Calculated properties

- tetragonal (P42/nmc) HfO2 with Ho on 18.8% of the cation sites and compensating vacancies on 4.69% of the O sites, stress-free, one quasi-random Hf26Ho6O61 cell: PBEsol (remark: the same calculation in r2SCAN+rVV10 missed its lab check; the polar phase is strongly distorted; the tetragonal cell is distorted, and is tetragonal only on average; nearer to cubic than to tetragonal) energy relative to the polar Pca21 phase -47.4 meV per formula unit
- a-Ga-Zn-O (cation ratio Ga:Zn = 1:5), O atom (bonded to 4 Zn at 1.84 to 2.09 Å), defect-free, melt-quenched sample 5: r2SCAN with semicore states (remark: such values missed their lab check; a learned potential made the glass) quadrupole coupling C_Q of ¹⁷O 0.93 MHz
- a-Ga-Zn-O (cation ratio Ga:Zn = 2:1), Zn atom (bonded to 4 O; 2.21 Å from the defect) at an O vacancy (charge +2; the missing O was bonded to 2 Ga and 2 Zn; nearest metals Ga at 2.1 Å, Zn at 2.2 Å, Ga at 2.4 Å, Ga at 3.5 Å and Zn at 3.5 Å): r²SCAN (remark: such values missed their lab check; a learned potential made the glass; includes a lasting rearrangement of the glass) quadrupole coupling C_Q of ⁶⁷Zn 29.6 MHz, field-gradient asymmetry η 0.10
- ZnS (zinc monosulfide) [P6₃mc], WZ, [0001] tension, other σij = 0: r²SCAN true tensile stress (at 1% tensile strain) 1.35 GPa, true tensile stress (at 2.5% tensile strain) 3.27 GPa, true tensile stress (at 5% tensile strain) 6.35 GPa, true tensile stress (at 7.5% tensile strain) 9.10 GPa, true tensile stress (at 10% tensile strain) 11.4 GPa, true tensile stress (at 12.5% tensile strain) 12.9 GPa